Calculated properties

crystal	space group	system	method	remark	result
scandium trialuminide	Pm$\bar{3}$m	Cr diffusion via vacancies, replacing aluminum, with an aluminum-site vacancy as its partner	r²SCAN	-	Bader charge of Cr (in the lowest state) -0.18 e; magnetic moment of Cr (in the lowest state) 3.51 μB; relaxation volume (in the lowest state) 1.1 Å³; shortest Cr-Al distance (in the lowest state) 2.82 Å; shortest Cr-Sc distance (in the lowest state) 2.89 Å
Ru in place of one N atom in the top plane of the TiN(100) surface	-	Ru moves off-site on relaxation	BEEF-vdW on rescaled rev-vdW-DF2 geometries	the same calculation in rev-vdW-DF2 missed its lab check on pure metals	substitution energy (Ru taken from solid Ru, N returned to gaseous NH3 minus 3/2 H2) 3.00 eV; segregation energy (from the like site 4.3 Å deep, negative if this site is favored) -4.15 eV
CuIrB	Fdd2	relaxed using the r2SCAN functional, c the shortest axis and b the longest	PBEsol + Boltzmann transport with a constant mean free path	the same calculation in r2SCAN missed its lab check	apparent carrier density from the size of the mean Hall coefficient at 295 K 1.66 ×10²² cm⁻³; Hall mobility at 295 K per nm of mean free path 1.04 cm²/(V s)
gaseous MgBr(OH)	-	name: bromo(hydroxo)magnesium	ωB97X-D3(BJ)	-	Mg-Br distance 2.319 Å; Mg-O distance 1.752 Å; Br-Mg-O angle 180 degrees
aqueous cleavage of the Hf-N bond of Hf(NH2)3-NHHf(NH2)3 (a cluster model of a nitrogen-rich nitride of Hf) by HF2⁻	-	3 additional explicit water molecules, 1 M etchant, alternative to the lowest pathway found, incoming group binds to the metal first	LC-ωPBE-D3(BJ)/SMD//B3LYP-D4	this method missed its lab check; the metal has fewer neighbors than in many solids, so may react far more easily than its film; the metal may hold too few waters; ωB97M-V's barriers on metals are below measured ones; forms with a further bridge, which can be much lower, were left out	Gibbs energy barrier at 25 °C (largest rise from the reactants or any minimum reached first) 47.6 kJ/mol
amorphous SiO2 with 4.1 OH per nm²	-	N,N-dimethylaniline adsorbed, 1.45 nm² cell	ωB97M-V//r2SCAN+rVV10	not checked against measurements; one patch of a glass that a learned potential made; the slab has a lower form	molecular adsorption energy (negative if bound) -1.12 eV
one N2 molecule on free-standing graphene with a six-atom hole (one ring) whose 6 rim atoms are replaced by O	-	in its physisorption well	r2SCAN+rVV10	-	largest displacement of an atom of the sheet 0.02 Å; net spin moment 0.00 μB
amorphous InGaZnO4	-	O atom (bonded to 2 In and 1 Zn; 3.26 Å from the defect) at interstitial H (charge -1; as a hydroxyl; nearest metals Ga at 2.4 Å, Zn at 2.6 Å, In at 2.8 Å, Ga at 3.1 Å and Zn at 3.3 Å)	LAK on r2SCAN geometries	such values missed their lab check; a learned potential made the glass; metals trap two of the electrons, and in HSE06 such forms are almost never as stable as charge +1; includes a lasting rearrangement of the glass	quadrupole coupling C_Q of ¹⁷O 4.87 MHz
surface ring cyclo[CCCH$_{2}$CCHCHCHCH] on Si-terminated PtSi(011) (in the setting with b < a < c)	-	-	RPBE//rev-vdW-DF2	the same calculation in rev-vdW-DF2 missed its lab check	formation energy (against CH4(g) and H2(g)) 12.30 eV
Ru (hcp)/TiN (rock salt, 6 atomic layers)/Ru (hcp) stack in the (0001)/(001)/(0001) orientation	-	lowest layer named first, shared in-plane supercell holding 16:11:16 surface cells, peak strain 2.1%, angle between close-packed rows across the lower interface 4°, across the upper 4°	r²SCAN	an idealized interface; a lower structure may exist	interlayer spacing (between the lower Ru and the TiN) 2.24 Å; shortest Ru-N distance (between the lower Ru and the TiN) 2.16 Å; shortest Ru-Ti distance (between the lower Ru and the TiN) 2.42 Å
cubic scandium sesquioxide	-	B at an interstitial site, minimum-energy geometry along the jump path	GGA-PBEsol	a rival form or path lies close; not checked against measurements	lowest principal value of the elastic dipole (positive if it expands the crystal) (charge +3, Fermi level at the valence band top) 9.8 eV; middle principal value of the elastic dipole (positive if it expands the crystal) (charge +3, Fermi level at the valence band top) 13.6 eV; highest principal value of the elastic dipole (positive if it expands the crystal) (charge +3, Fermi level at the valence band top) 15.9 eV
amorphous Al2O3 with 7.2 F per nm²	-	reaction Al(NMe2)2* + F* + Ga(NMe2)3(g) → Al(NMe2)3* + GaF(NMe2)2(g) at a top Al atom (originally bonded to 2 O and 2 F), 1.11 nm² cell	HSE06-D3(BJ)//r2SCAN+rVV10	not checked against measurements; a state may be metastable; one patch of a glass that a learned potential made; the surface is metastable, as it has a lower form	reaction energy of the ligand's uptake 0.34 eV
oxygen interstitial close to the amorphous HfO$_{2}$/amorphous InGaZn$_{4}$O$_{7}$ interface	-	3.3 Å into the amorphous InGaZn4O7 from interface 1, bonded to 1 O + 2 Zn at charge 0, bonded to 1 Hf + 3 Zn at charge -2	HISS	one site in one model; a metastable level in HSE06; includes a wider rearrangement of the stack; the defect moves or rebonds away from this site; not converged with the cell's size; its depth differs with its charge; the same calculation in HSE06 missed its lab check	transition level above valence band of amorphous InGaZn4O7 (-1/-2) 1.66 eV
InAs (F-43m) with S on 3.7% of the As sites (6.6×10²⁰ cm⁻³)	-	periodic array of neutral dopants, at the undoped r2SCAN+rVV10 lattice, no spin-orbit coupling	LAK on r2SCAN geometries	not checked against measurements; the sampled k-points may miss some valleys	Fermi level above the conduction band edge (undoped host with as many electrons in jellium) 1.213 eV
ordered Hf$_{0.5}$Zr$_{0.5}$O$_{2}$	Pc	La at the Zr position, polar orthorhombic phase, alternating Hf/Zr (001) layers, charge state +2, S = 3/2, approximately C1 symmetry	DD-PBE0 on HSE06 geometries	a lower, rearranged state exists; the ground state is unsure; the defect's images may have set the spin's place	net spin on all the Hf atoms -0.04 electrons; net spin on all the La atoms 0.04 electrons; net spin on all the O atoms 3.05 electrons; net spin on all the Zr atoms -0.06 electrons
amorphous mixed oxide of indium, gallium and zinc in the atomic proportions 3:1:1	-	In atom (neighbours O at 2.13, 2.14, 2.17, 2.19, 2.29 and 2.37 Å; nearest metal In at 3.32 Å; 3.05 Å from the defect) at interstitial H (charge +1; as a hydroxyl; nearest metals Zn at 2.5 Å, In at 2.7 Å, Zn at 2.7 Å, In at 2.8 Å and Zn at 2.8 Å)	r²SCAN	such values missed their lab check, which had only other elements; a learned potential made the glass	quadrupole coupling C_Q of ¹¹⁵In 164 MHz; field-gradient asymmetry η 0.78
gas-phase dissociation InH2(iPr)⁺ → InH2⁺ + iPr	-	-	ωB97M-V//ωB97X-D3(BJ)	not checked against measurements	dissociation energy at 0 K 1.17 eV
the aqueous cleavage of the Si-C bond of Si(OH)3-C≡CH (a cluster model of a low-k film, as made or after a plasma) by HF2⁻	-	3 further explicit waters, etchant at 1 mol/L, an alternative to the lowest path found, associative path	PBE0-D3(BJ)/SMD//B3LYP-D4	this method missed its lab check	Gibbs energy barrier at 25 °C (largest rise from the reactants or any minimum reached first) 65.2 kJ/mol
AlHF* → AlF* + H* on Ru(0001)	-	-	optB88-vdW//rev-vdW-DF2	the same calculation in rev-vdW-DF2 missed its lab check	activation barrier from the adsorbed reactant 0.05 eV
interstitial O in amorphous In-Ga-Zn oxide (In:Ga:Zn = 2:3:1)	-	at a site where it rests at charge 0 as a peroxide ion, with O bonded to In at 2.11 Å, In at 2.17 Å, and O bonded to In at 2.12 Å, In at 2.12 Å, Fermi level at the conduction band minimum, against ½O2	r²SCAN	a learned potential made the glass; not checked against measurements, and a related check on crystals missed; a single hole may be bound too weakly; one site in one model; a lower form of another sort isn't counted	formation energy (charge -1) 0.09 eV
the gas-phase addition VOCl3 + HCl → V(OH)Cl4	-	-	transition-state theory with Eckart tunneling on r2SCAN-D4//ωB97X-D3(BJ)	not checked against measurements; may be far slower at low pressure	log10 of the rate constant in cm³ molecule⁻¹ s⁻¹ (100 °C, high-pressure limit) -25.3; log10 of the rate constant in cm³ molecule⁻¹ s⁻¹ (200 °C, high-pressure limit) -22.7; log10 of the rate constant in cm³ molecule⁻¹ s⁻¹ (300 °C, high-pressure limit) -21.1; log10 of the rate constant in cm³ molecule⁻¹ s⁻¹ (400 °C, high-pressure limit) -19.8
gaseous TiCp2(OEt)2	-	-	PBE0-D3(BJ)	-	shortest Ti-C distance (centre to ligand) 2.416 Å; longest Ti-C distance (centre to ligand) 2.429 Å; Ti-O distance (centre to ligand) 1.860 Å; intrinsic atomic orbital charge on the central Ti 1.38 e; Bader charge on the central Ti 2.05 e
free-standing single layer of 2H-WTe$_{2}$ with one Te atom removed	-	-	rev-vdW-DF2	such values missed their lab check	transition level above valence band (+2/0) -0.60 eV; transition level below conduction band (+2/0) 1.70 eV; transition level relative to the vacuum level (+2/0) -5.50 eV; transition level above valence band (0/-1) 1.16 eV; transition level below conduction band (0/-1) -0.06 eV; transition level relative to the vacuum level (0/-1) -3.74 eV
gas-phase dissociative electron attachment e⁻ + PCl2(OEt) → PCl(OEt) + Cl⁻	-	-	r2SCAN-D4//ωB97X-D3(BJ)	not checked against measurements	thermochemical threshold energy at 0 K -0.03 eV
zincblende zinc monoselenide	-	Si at the Zn position	r2SCAN with HSE06 band edges	a further charge may be stable	highest stable charge 2 e; lowest stable charge 0.00 e
gas-phase reaction Ru(PhEt)(cod) → Ru(cod) + PhEt	-	PhEt: ethylbenzene, cod: 1,5-cyclooctadiene	a collision-limit estimate on ωB97M(2)//PBE0-D3(BJ)	not checked against measurements; far from the other functionals	log10 of an upper bound on the high-pressure rate constant in s⁻¹ (200 °C) -13.6; log10 of an upper bound on the high-pressure rate constant in s⁻¹ (300 °C) -7.7; log10 of an upper bound on the high-pressure rate constant in s⁻¹ (400 °C) -3.6
gaseous GeCl3(OSiH3)	-	name: trichloro(siloxy)germane	binary-encounter-Bethe (BEB) theory on Hartree-Fock orbitals with an ωB97M-V threshold	not checked against measurements	total electron-impact ionization cross section at 100 eV 15.9 Å²; total electron-impact ionization cross section at 200 eV 12.5 Å²; total electron-impact ionization cross section at 500 eV 7.22 Å²; total electron-impact ionization cross section at 1000 eV 4.34 Å²
clean Si(001)-(2×1)	-	reaction GeCl2(g) → GeCl2* (addition to dangling bonds; the Ge atom bridges the two sites) at the two atoms of one dimer (bare Si and bare Si), lateral cell area of 2.36 nm²	r2SCAN+rVV10	other bonds change too	zero-point correction to the reaction energy (from the separated reactants to the product) 0.04 eV
bare Mo(110)	-	surface Mo atom (bonded to H and 10 Mo; level with the adsorbate-free surface's top heavy atom; one of 3 alike) beside reacted HCl (split into Cl (on Mo) and H (on Mo)), coverage 0.89 per nm²	r2SCAN ΔSCF on r2SCAN+rVV10 geometries	other products may be lower	core-level Mo 3d5/2 binding energy (from the Fermi level, calibrated to one measured line) 227.75 eV; core-level Mo 3d5/2 binding-energy shift (relative to the substrate's own line) -0.15 eV; initial-state part of the Mo 3d5/2 shift (relative to the substrate's own line) -0.01 eV; final-state (screening) part of the Mo 3d5/2 shift (relative to the substrate's own line) -0.14 eV
β-trisilicon tetranitride	-	complex formed by Hf at the Si position and O at an interstitial site, charge state -2, C1 symmetry, close to Cs	HSE06 at r2SCAN's lattice	-	bond length O-Si (at the defect) 1.621 Å
the gas-phase dissociative ionization e⁻ + Ru(allyl) → Ru + allyl⁺ + 2 e⁻	-	-	PBE0-D3(BJ)//ωB97X-D3(BJ)	not checked against measurements; an atom's spin-orbit lowering may be too small	thermochemical threshold energy at 0 K 10.79 eV
otherwise H-passivated Si(001)-2×1 surface with rebonded SB steps	-	reaction Si2H6(g) → Si2H5* + H* (dissociative adsorption) at two neighbouring rebonded atoms at a step's foot (bare Ge and bare Ge), lateral cell area of 4.73 nm²	rev-vdW-DF2//r2SCAN+rVV10	not checked against measurements	adsorption energy before reaction (negative if bound) -0.61 eV; reaction energy (from the separated reactants to the product) -1.95 eV